| Compound | Space group | Case | Method | Work function Φ [eV] |
|---|---|---|---|---|
| WPt4 | I4/m | (110) surface, 4.4 Å film | r²SCAN+D3(BJ)-ATM+SOC | 5.34 |
| ZrSe5 | #63 | 2D slab, 2L | r²SCAN+D3(BJ) | 5.16 |
| LaScSe2 | R-3m | (11-20) surface, 15.9 Å film | DFT-HSE06 | 2.60 |
| Pt2Si3 | P63/mmc | (10-10) surface, 6.8 Å film | DFT (LDA) | 5.05 |
| MgLaPd2Ge2 | - | film with its surfaces parallel to the (10-10) planes, ≈8-Å-thick layer with the outermost Pd substituted by Pt, indices in the ordered crystal's lattice basis | DFT-HSE06 | 3.75 |
| TiTaMo2 | P4mm | (110) surface, 11.1 Å film | DFT (LDA) | 4.76 |
| Ti6C2N(101) | #136 | film thickness 8.7 Å | HSE12s | 3.33 |
| Nb4VIr5(101) | #123 | film thickness 11.2 Å | r²SCAN+SOC | 4.24 |